Relaxed structures from a DFT study of Cu on Ga's site at the threading mixed (a+c) dislocation in GaN (P63mc)

They can include metastable forms and reference structures, such as a clean host or a free molecule. Learned potentials proposed many of the starting structures, and made any amorphous part.

The defect in the dipole's cell (CuGa335N336), relaxed in r2SCAN:
672
Lattice="19.2073 -19.3712 2.4399 18.9034 19.3712 -3.2153 0 0 10.3674" pbc="T T T"
N 16.948 12.001 -1.881
N 21.708 9.219 -1.774
N 20.164 11.989 -1.764
N 23.333 11.999 -1.793
N 15.462 14.854 -1.843
N 18.716 14.775 -1.675
Ga 13.676 10.168 -1.561
N 21.914 14.766 -1.643
Ga 28.035 7.469 -1.472
N 17.441 17.577 -1.471
Ga 26.449 10.169 -1.359
N 20.62 17.538 -1.445
Ga 16.889 10.125 -1.285
Ga 15.33 12.957 -1.341
Ga 24.907 7.435 -1.189
Ga 20.111 10.138 -1.152
Ga 23.296 10.164 -1.176
Ga 24.935 12.918 -1.183
Ga 26.587 4.738 -1.101
Ga 18.546 7.354 -1.142
Ga 21.756 7.392 -1.082
Ga 18.566 12.905 -1.142
Ga 21.769 12.911 -1.094
Ga 17.136 15.704 -1.028
Ga 20.349 15.675 -0.951
Ga 28.654 2.182 -0.876
Ga 20.339 4.615 -0.909
Ga 23.508 4.649 -0.932
Ga 35.317 0.998 -0.675
Ga 32.157 1.333 -0.679
Ga 25.499 1.917 -0.698
Ga 19.072 18.455 -0.734
Ga 19.152 1.822 -0.617
Ga 22.32 1.866 -0.626
Ga 21.069 -0.928 -0.286
Ga 24.238 -0.888 -0.312
Ga 27.426 -0.806 -0.313
N 7.074 4.64 -0.283
N 32.563 4.782 -0.305
Ga 12.85 0.54 -0.123
Ga 34.184 3.8 -0.108
N 10.348 4.574 -0.114
N 8.858 7.394 -0.065
Ga 26.237 -3.619 0.026
Ga 9.879 0.841 0.03
Ga 3.559 0.919 0.041
Ga 6.726 0.911 0.035
N 31.325 -4.392 0.108
N 10.521 10.204 0.095
Ga 29.488 -3.529 0.236
N 12.117 7.324 0.216
Ga 16.796 -3.799 0.328
Ga 5.438 3.695 0.259
Ga 8.649 3.664 0.329
N 13.711 4.41 0.4
N 29.566 4.811 0.369
N 13.719 10.183 0.412
Ga 7.207 6.468 0.452
N 27.993 7.469 0.47
Ga 11.923 3.576 0.556
Ga 10.426 6.413 0.637
N 15.328 7.285 0.587
N 26.408 10.183 0.586
N 15.367 12.975 0.628
Ga 31.273 -6.288 0.714
N 12.203 -4.769 0.736
N 16.914 10.128 0.682
Ga 15.399 -6.586 0.847
Ga 31.197 4.024 0.786
N 26.602 4.693 0.839
N 18.566 7.334 0.822
N 24.895 7.421 0.757
N 20.113 10.138 0.805
N 23.278 10.169 0.775
N 18.567 12.921 0.819
N 24.893 12.946 0.766
N 10.642 -7.433 0.899
N 33.461 -1.644 0.934
N 17.133 4.505 0.931
N 21.762 7.378 0.872
Ga 12.08 9.206 0.86
N 21.746 12.93 0.86
N 17.122 15.73 0.935
N 23.528 4.624 1.02
Ga 13.671 6.29 1.013
Ga 29.616 6.615 0.968
N 20.317 15.705 1.006
Ga 13.844 -9.265 1.096
N 28.662 2.026 1.068
N 20.368 4.583 1.052
Ga 28.019 9.278 1.087
Ga 13.686 12.063 1.056
N 7.548 -7.385 1.243
Ga 13.847 -4.061 1.197
Ga 33.083 -3.536 1.178
Ga 15.273 9.178 1.181
N 19.035 18.494 1.22
Ga 12.276 -6.581 1.349
N 9.223 -4.664 1.272
N 35.332 1.04 1.286
N 32.175 1.369 1.253
N 19.176 1.779 1.343
N 22.343 1.834 1.332
N 25.506 1.877 1.259
Ga 26.505 6.538 1.339
Ga 16.925 11.989 1.335
N 30.252 -0.587 1.438
N 16.017 1.632 1.359
Ga 28.214 3.849 1.444
Ga 16.952 6.402 1.403
Ga 18.506 9.204 1.399
Ga 24.877 9.253 1.352
Ga 23.336 11.996 1.441
Ga 15.431 14.808 1.362
Ga 10.692 -9.232 1.522
N 6.154 -4.606 1.495
Ga 23.373 6.483 1.527
Ga 21.714 9.229 1.456
Ga 20.151 11.981 1.461
Ga 18.691 14.749 1.545
N 11.199 -1.984 1.567
N 24.248 -0.925 1.644
N 27.373 -0.854 1.635
Ga 15.618 3.505 1.596
Ga 20.19 6.453 1.55
Ga 21.895 14.749 1.585
N 8.053 -1.849 1.683
N 14.764 -1.368 1.711
N 17.909 -1.06 1.731
N 21.089 -0.966 1.672
Ga 35.126 -0.844 1.693
Ga 18.817 3.652 1.749
Ga 25.142 3.735 1.687
Ga 17.42 17.537 1.748
Ga 9.162 -6.501 1.789
N 4.889 -1.831 1.753
Ga 32.069 -0.592 1.789
N 12.834 0.57 1.807
Ga 22.003 3.699 1.774
N 34.153 3.88 1.818
Ga 20.593 17.514 1.781
Ga 10.829 -3.822 1.856
Ga 30.265 1.312 1.929
N 19.879 -3.751 2.031
N 23.042 -3.711 1.955
N 26.255 -3.671 1.994
N 3.583 0.943 1.997
N 6.75 0.939 1.99
N 9.893 0.882 1.982
Ga 23.979 0.949 2.049
Ga 27.155 1.028 1.96
N 23.064 -14.725 2.12
Ga 7.762 -3.708 2.135
Ga 17.677 0.827 2.111
Ga 20.815 0.909 2.085
Ga 33.82 2.026 2.071
N 19.897 -14.717 2.187
N 21.625 -6.486 2.198
N 24.82 -6.458 2.178
Ga 4.623 -3.69 2.248
N 29.53 -3.596 2.2
N 5.464 3.719 2.217
N 21.627 -11.978 2.273
N 24.824 -11.97 2.252
N 23.268 -9.223 2.266
N 26.485 -9.202 2.322
N 28.056 -6.411 2.328
N 16.774 -3.883 2.265
Ga 14.656 0.576 2.255
N 8.681 3.698 2.292
N 16.786 -14.64 2.388
N 18.472 -11.962 2.441
N 20.092 -9.243 2.368
N 18.474 -6.538 2.384
Ga 19.562 -1.884 2.448
Ga 22.724 -1.839 2.394
Ga 25.885 -1.789 2.39
Ga 29.042 -1.699 2.354
Ga 12.877 -1.398 2.41
Ga 9.702 -1.003 2.386
Ga 6.514 -0.93 2.447
N 7.23 6.488 2.413
Ga 19.594 -18.449 2.505
Ga 16.395 -2.035 2.541
Ga 3.338 -0.923 2.478
N 11.956 3.596 2.514
N 16.932 -9.257 2.633
N 31.114 3.769 2.605
N 10.462 6.431 2.604
Ga 21.47 -15.684 2.717
N 31.336 -6.291 2.693
Ga 21.5 -4.62 2.698
Ga 24.681 -4.581 2.673
Ga 11.561 1.7 2.715
Ga 2.032 1.847 2.722
Ga 5.204 1.85 2.705
Ga 8.38 1.817 2.722
Ga 18.335 -15.671 2.83
N 15.322 -11.938 2.772
Ga 23.241 -7.368 2.85
N 15.34 -6.559 2.786
Ga 27.934 -4.51 2.803
N 12.116 9.199 2.833
Ga 20.059 -12.916 2.944
Ga 23.219 -12.908 2.852
Ga 21.696 -10.151 2.943
Ga 24.873 -10.127 2.914
Ga 26.442 -7.331 2.905
Ga 18.393 -4.683 2.868
Ga 7.095 4.614 2.939
Ga 32.696 4.708 2.92
N 29.564 6.525 2.902
Ga 28.083 -10.114 3.035
N 13.785 -9.237 3.035
Ga 20.091 -7.407 2.96
N 13.728 -3.78 3.015
N 13.735 6.3 2.991
N 27.975 9.238 3.028
N 13.715 12.069 3.031
Ga 18.552 -10.158 3.129
Ga 29.678 -7.275 3.134
N 33.097 -3.516 3.147
Ga 10.356 4.532 3.098
Ga 16.937 -12.874 3.191
N 12.2 -11.893 3.248
Ga 16.968 -7.44 3.248
Ga 8.849 7.38 3.152
N 15.306 9.174 3.154
N 12.214 -6.526 3.288
Ga 15.32 -4.72 3.341
Ga 31.322 -4.406 3.313
N 26.456 6.494 3.28
N 24.852 9.235 3.298
Ga 10.489 10.196 3.307
N 16.949 12 3.304
N 15.468 14.848 3.338
N 28.139 3.77 3.378
N 16.979 6.381 3.37
Ga 12.078 7.3 3.426
N 18.522 9.199 3.361
N 21.709 9.218 3.41
N 20.164 11.99 3.42
N 23.334 11.998 3.391
Ga 15.411 -10.145 3.467
N 10.636 -9.205 3.463
N 15.543 3.521 3.53
N 20.182 6.429 3.508
N 23.343 6.451 3.478
N 18.716 14.777 3.508
N 21.914 14.766 3.54
Ga 13.827 -12.803 3.643
N 35.103 -0.814 3.646
N 25.084 3.683 3.634
Ga 13.757 4.421 3.639
Ga 29.778 4.722 3.611
Ga 13.675 10.169 3.623
Ga 13.84 -7.441 3.688
N 9.103 -6.462 3.733
N 18.773 3.622 3.708
N 21.955 3.657 3.729
Ga 28.057 7.443 3.714
N 20.617 17.541 3.738
N 17.435 17.585 3.71
N 10.734 -3.739 3.792
N 32.099 -0.527 3.76
Ga 15.295 7.293 3.798
Ga 26.454 10.161 3.826
Ga 15.332 12.952 3.846
Ga 12.266 -10.102 3.901
N 27.075 0.973 3.928
N 30.218 1.319 3.873
Ga 16.89 10.124 3.9
Ga 12.35 -4.725 3.982
N 20.758 0.861 4.038
N 23.908 0.897 4.005
N 33.842 2.103 4.014
Ga 18.548 7.354 4.042
Ga 24.917 7.427 3.995
Ga 20.112 10.138 4.032
Ga 23.299 10.161 4.008
Ga 18.567 12.906 4.042
Ga 24.936 12.915 4.001
Ga 10.707 -7.413 4.144
N 7.697 -3.66 4.081
Ga 33.455 -1.723 4.135
N 17.626 0.789 4.061
Ga 17.087 4.557 4.144
Ga 26.632 4.721 4.069
Ga 21.76 7.391 4.102
Ga 21.77 12.91 4.09
N 4.574 -3.653 4.2
N 14.619 0.549 4.188
Ga 17.14 15.708 4.157
Ga 20.35 15.676 4.233
N 22.675 -1.89 4.349
N 25.844 -1.847 4.348
N 28.978 -1.794 4.324
N 12.824 -1.325 4.346
N 9.643 -0.952 4.346
Ga 20.341 4.615 4.275
Ga 23.52 4.649 4.251
N 19.512 -1.937 4.404
N 3.29 -0.883 4.433
N 6.457 -0.885 4.403
Ga 32.14 1.343 4.385
Ga 28.566 2.093 4.358
N 19.613 -18.417 4.463
Ga 7.574 -7.384 4.485
Ga 9.251 -4.689 4.516
N 16.393 -2.112 4.492
Ga 35.304 0.977 4.504
Ga 25.46 1.91 4.489
Ga 19.071 18.456 4.451
N 24.651 -4.616 4.635
Ga 30.323 -0.526 4.577
Ga 15.991 1.71 4.581
Ga 19.147 1.823 4.567
Ga 22.307 1.866 4.558
N 21.489 -15.66 4.671
N 21.45 -4.66 4.651
Ga 6.147 -4.621 4.73
N 11.498 1.782 4.673
N 1.984 1.887 4.676
N 5.159 1.889 4.661
N 8.339 1.865 4.679
N 18.343 -15.64 4.779
N 23.229 -12.891 4.807
N 23.222 -7.384 4.805
N 18.317 -4.738 4.813
N 27.926 -4.552 4.777
Ga 11.148 -2.07 4.801
N 20.054 -12.899 4.894
N 21.683 -10.149 4.894
N 24.879 -10.122 4.872
N 20.047 -7.426 4.908
N 26.448 -7.344 4.869
Ga 8.021 -1.882 4.909
Ga 14.736 -1.284 4.948
Ga 21.067 -0.927 4.899
Ga 24.231 -0.889 4.874
Ga 27.378 -0.817 4.856
N 7.073 4.64 4.901
N 32.562 4.768 4.863
N 28.108 -10.113 5.001
Ga 4.86 -1.853 4.981
Ga 17.889 -0.997 4.953
N 16.911 -12.854 5.132
N 18.518 -10.157 5.074
N 29.716 -7.288 5.108
Ga 12.85 0.54 5.061
Ga 34.172 3.794 5.055
N 10.348 4.575 5.069
N 8.858 7.396 5.119
Ga 18.074 -17.503 5.222
N 16.902 -7.467 5.191
Ga 23.019 -3.677 5.181
Ga 26.223 -3.633 5.22
Ga 9.878 0.841 5.214
Ga 3.556 0.919 5.225
Ga 6.725 0.912 5.219
Ga 23.101 -14.752 5.349
N 15.203 -4.81 5.279
N 31.322 -4.385 5.279
Ga 19.868 -3.71 5.263
N 10.522 10.208 5.279
Ga 19.951 -14.755 5.422
N 15.36 -10.155 5.409
Ga 21.627 -6.459 5.43
Ga 24.805 -6.429 5.405
Ga 29.49 -3.547 5.431
Ga 5.437 3.695 5.443
N 12.117 7.326 5.4
Ga 21.659 -11.989 5.506
Ga 24.836 -11.977 5.478
Ga 23.276 -9.213 5.496
Ga 26.474 -9.192 5.544
Ga 28.024 -6.38 5.547
Ga 16.796 -3.798 5.511
Ga 8.649 3.664 5.512
Ga 16.863 -14.703 5.627
N 13.774 -12.827 5.576
Ga 20.121 -9.235 5.605
N 13.766 -7.476 5.628
Ga 18.498 -6.508 5.624
N 13.71 4.411 5.583
N 29.727 4.686 5.582
Ga 7.207 6.469 5.636
N 13.72 10.186 5.596
Ga 18.528 -11.982 5.68
Ga 11.923 3.577 5.739
N 28.026 7.43 5.652
N 12.205 -10.135 5.839
Ga 10.426 6.414 5.821
N 15.328 7.286 5.771
N 26.421 10.169 5.771
N 15.364 12.989 5.815
Ga 16.987 -9.263 5.876
Ga 31.273 -6.287 5.897
N 12.202 -4.77 5.92
N 24.907 7.415 5.941
N 16.913 10.132 5.866
Ga 15.409 -11.963 6.026
Ga 15.4 -6.585 6.031
Ga 31.316 3.718 5.977
N 26.631 4.687 6.008
N 18.567 7.335 6.006
Ga 12.08 9.208 6.044
N 20.115 10.138 5.989
N 23.282 10.166 5.958
N 18.567 12.923 6.002
N 21.748 12.929 6.043
N 24.897 12.94 5.95
N 10.642 -7.436 6.083
N 33.478 -1.659 6.108
N 17.135 4.506 6.114
Ga 29.661 6.54 6.098
N 21.766 7.377 6.056
N 17.122 15.737 6.118
N 32.015 1.856 6.244
N 20.372 4.583 6.235
N 23.54 4.623 6.203
Ga 13.671 6.29 6.197
Ga 13.687 12.067 6.242
N 20.317 15.706 6.189
Ga 13.847 -9.265 6.278
N 28.605 1.999 6.315
Ga 28.034 9.25 6.262
N 7.549 -7.389 6.429
Ga 13.846 -4.062 6.381
Ga 33.093 -3.567 6.364
N 25.494 1.874 6.45
Ga 15.273 9.18 6.365
N 19.039 18.496 6.404
Ga 12.288 -11.926 6.493
Ga 12.276 -6.582 6.533
N 9.222 -4.665 6.457
N 30.324 -0.538 6.544
N 35.274 1.047 6.474
N 16.017 1.632 6.543
N 19.175 1.779 6.527
N 22.34 1.834 6.517
Ga 26.519 6.529 6.516
Ga 24.883 9.249 6.534
Ga 16.923 11.995 6.52
Ga 28.243 3.845 6.611
Ga 16.953 6.403 6.587
Ga 18.506 9.206 6.583
Ga 21.716 9.229 6.639
Ga 20.151 11.982 6.645
Ga 23.337 11.994 6.624
Ga 15.424 14.83 6.553
Ga 10.695 -9.238 6.707
N 6.154 -4.607 6.679
Ga 20.193 6.454 6.734
Ga 23.379 6.481 6.709
Ga 18.69 14.751 6.729
N 11.199 -1.985 6.751
N 24.266 -0.924 6.828
N 27.418 -0.858 6.811
Ga 15.621 3.505 6.781
Ga 21.895 14.748 6.769
N 4.887 -1.831 6.937
N 8.052 -1.85 6.867
N 14.765 -1.368 6.895
N 17.911 -1.06 6.915
N 21.094 -0.966 6.856
Ga 35.129 -0.843 6.891
Ga 18.82 3.652 6.933
Ga 25.159 3.736 6.868
Ga 17.425 17.541 6.939
Ga 9.162 -6.503 6.973
Ga 10.828 -3.822 7.04
Ga 32.084 -0.781 7.031
N 12.834 0.569 6.991
Ga 30.279 1.333 7.024
Ga 22.009 3.7 6.957
N 34.105 3.895 7.014
Ga 20.595 17.514 6.965
N 23.045 -3.711 7.138
N 18.029 -17.458 7.179
N 19.881 -3.751 7.214
N 26.262 -3.67 7.182
N 3.576 0.945 7.181
N 6.747 0.94 7.174
N 9.892 0.882 7.166
Ga 23.974 0.95 7.236
Ga 27.136 1.021 7.161
N 23.063 -14.725 7.304
Ga 7.762 -3.708 7.319
Ga 17.678 0.827 7.295
Ga 20.815 0.91 7.27
Ga 33.772 2.043 7.265
N 19.895 -14.72 7.372
N 24.824 -11.968 7.436
N 21.626 -6.485 7.382
N 24.822 -6.455 7.363
N 16.775 -3.883 7.449
Ga 4.623 -3.691 7.432
N 29.558 -3.563 7.379
Ga 14.656 0.576 7.438
N 5.46 3.719 7.401
N 21.626 -11.978 7.457
N 23.269 -9.222 7.45
N 26.487 -9.196 7.506
N 28.063 -6.394 7.51
N 8.679 3.698 7.475
N 16.787 -14.648 7.571
N 18.471 -11.965 7.625
N 20.092 -9.244 7.552
N 18.474 -6.538 7.568
Ga 19.566 -1.885 7.632
Ga 22.735 -1.838 7.577
Ga 25.914 -1.787 7.585
Ga 29.084 -1.67 7.638
Ga 12.877 -1.398 7.594
Ga 9.701 -1.003 7.57
Ga 6.514 -0.931 7.631
N 7.228 6.487 7.596
Ga 19.591 -18.451 7.689
Ga 16.396 -2.036 7.724
Ga 3.337 -0.923 7.662
N 11.956 3.596 7.697
N 16.933 -9.258 7.819
N 10.461 6.43 7.787
Ga 21.469 -15.685 7.902
N 31.338 -6.282 7.877
Ga 21.502 -4.619 7.883
Ga 24.685 -4.578 7.861
Ga 11.56 1.7 7.898
Ga 2.024 1.848 7.906
Ga 5.201 1.85 7.889
Ga 8.379 1.817 7.906
Ga 18.333 -15.677 8.013
Ga 23.219 -12.907 8.036
N 15.325 -11.942 7.969
Ga 23.243 -7.367 8.035
N 15.341 -6.559 7.97
Ga 27.95 -4.488 7.998
N 30.919 3.668 8.031
N 29.545 6.563 8.042
N 12.117 9.197 8.017
Ga 20.058 -12.918 8.128
Ga 21.697 -10.151 8.127
Ga 24.874 -10.124 8.097
Ga 20.092 -7.407 8.144
Ga 26.448 -7.323 8.089
Ga 18.393 -4.683 8.052
Ga 7.093 4.613 8.123
Ga 28.084 -10.112 8.219
N 13.787 -9.239 8.217
N 13.728 -3.781 8.199
Ga 32.639 4.671 8.153
N 13.735 6.299 8.175
N 27.97 9.25 8.205
N 13.716 12.067 8.215
Ga 18.551 -10.16 8.313
Ga 29.68 -7.269 8.319
N 33.085 -3.481 8.333
Ga 10.355 4.532 8.282
Ga 8.848 7.379 8.335
N 15.306 9.174 8.337
Ga 16.935 -12.881 8.375
N 12.219 -11.899 8.429
Ga 16.968 -7.441 8.432
N 12.214 -6.528 8.472
Ga 15.32 -4.72 8.524
Ga 31.331 -4.398 8.515
N 28.069 3.802 8.538
N 26.446 6.504 8.463
N 18.521 9.199 8.545
N 24.849 9.24 8.481
Ga 10.489 10.194 8.49
N 10.642 -9.212 8.647
N 16.979 6.38 8.553
Ga 12.078 7.299 8.609
Ga 15.408 -10.151 8.652
N 30.648 2.313 8.73
N 15.543 3.52 8.714
N 20.18 6.429 8.691
N 23.338 6.451 8.66
Ga 13.82 -12.851 8.813
N 35.119 -0.797 8.837
N 25.068 3.681 8.816
Ga 13.758 4.42 8.823
Ga 29.606 4.85 8.833
Ga 13.84 -7.444 8.87
N 9.105 -6.466 8.916
N 32.143 -0.394 8.851
N 18.772 3.621 8.891
N 21.95 3.655 8.911
N 10.735 -3.74 8.975
Ga 15.295 7.293 8.981
Ga 12.27 -10.112 9.082
N 27.171 0.998 9.117
Ga 12.35 -4.727 9.165
N 17.63 0.788 9.245
N 20.767 0.862 9.224
N 23.937 0.903 9.192
N 33.836 2.126 9.221
Ga 10.708 -7.419 9.326
N 7.698 -3.662 9.265
Ga 17.087 4.557 9.327
N 4.576 -3.655 9.384
Ga 33.451 -1.644 9.36
N 14.62 0.549 9.372
N 22.677 -1.886 9.531
N 28.903 -1.868 9.539
N 25.852 -1.82 9.533
N 12.824 -1.325 9.53
N 9.644 -0.953 9.53
N 19.594 -18.413 9.648
N 19.512 -1.938 9.587
N 3.292 -0.884 9.616
N 6.459 -0.886 9.587
Ga 7.579 -7.394 9.667
Ga 9.252 -4.692 9.699
N 16.393 -2.113 9.676
N 21.451 -4.659 9.835
N 24.656 -4.609 9.821
Cu 30.501 -0.846 9.783
Ga 15.993 1.709 9.765
N 5.161 1.889 9.844
N 21.48 -15.66 9.855
Ga 6.149 -4.625 9.913
N 11.498 1.781 9.857
N 1.988 1.888 9.859
N 8.34 1.864 9.863
N 18.319 -15.637 9.964
N 23.225 -12.892 9.991
N 23.222 -7.382 9.99
N 18.317 -4.741 9.998
N 27.924 -4.573 9.963
Ga 11.148 -2.071 9.984
N 20.046 -12.9 10.078
N 21.68 -10.149 10.079
N 24.877 -10.124 10.055
N 20.046 -7.427 10.092
N 26.445 -7.35 10.051
Ga 8.022 -1.884 10.093
Ga 14.736 -1.284 10.131
Ga 17.89 -0.998 10.136
N 28.107 -10.114 10.185
Ga 4.861 -1.855 10.165
N 16.896 -12.857 10.317
N 18.513 -10.16 10.258
N 29.717 -7.293 10.292
Ga 18.053 -17.498 10.406
N 16.898 -7.476 10.376
Ga 19.867 -3.711 10.446
Ga 23.022 -3.674 10.364
Ga 23.096 -14.753 10.533
N 15.204 -4.811 10.463
Ga 19.939 -14.755 10.605
N 15.344 -10.176 10.596
Ga 21.627 -6.459 10.613
Ga 24.807 -6.426 10.586
Ga 21.654 -11.99 10.689
Ga 24.833 -11.979 10.662
Ga 23.275 -9.213 10.679
Ga 26.471 -9.194 10.727
Ga 28.023 -6.386 10.729
Ga 16.837 -14.702 10.815
N 13.715 -12.889 10.766
Ga 20.117 -9.237 10.788
N 13.766 -7.478 10.811
Ga 18.495 -6.512 10.808
Ga 18.517 -11.985 10.865
N 12.203 -10.132 11.023
Ga 16.976 -9.275 11.059
Ga 15.376 -11.992 11.198
Ga 12.267 -11.916 11.678
N 18.038 -17.449 12.357
